ZrRu2 in P63/mmc, #194, neutral Ru vacancy (site 2 of 2), ruthenium-rich, 36 atoms/cell by SevenNet-0 (machine-learned potential) => formation energy E_f 1.87 eV
InGaAlAs3 in P1, #1, neutral Al-on-Ga antisite (site 2 of 2), 24-atom supercell, referenced to the pure elements by DFT-LDA (remark: doubtful: it includes the strain energy of another functional's geometry) => formation energy E_f -0.37 eV